Computed values

Crystal, System, Method, Remark, Log10 of the forward rate constant in s⁻¹ (200 °C), Log10 of the forward rate constant in s⁻¹ (300 °C), Log10 of the forward rate constant in s⁻¹ (400 °C), "Log10 of the backward rate constant in s⁻¹ (300 °C, per site at unit coverages)"
the reaction Mo(C6H6)(CO)* → Mo(CO)* + C6H6* on Mo(110) precovered with 8.0 O per nm², 1.12 nm² cell, harmonic transition-state theory on optB88-vdW//rev-vdW-DF2, "the same calculation in rev-vdW-DF2 missed its lab check on clean surfaces' barriers; the layer rearranges into a higher form than its reference, and a lower one may exist; the barrier may be too high, as the path starts above the reactants' lowest state; only an estimate, as no saddle converged", -8.3, -4.6, -2.0, 1.5
dissociation of adsorbed CH2CHC into adsorbed CHCHC and H on Ru(10-11), -, harmonic transition-state theory on optB88-vdW//rev-vdW-DF2, the same calculation in rev-vdW-DF2 missed its lab check on barriers, 10.3, 10.8, 11.1, 7.3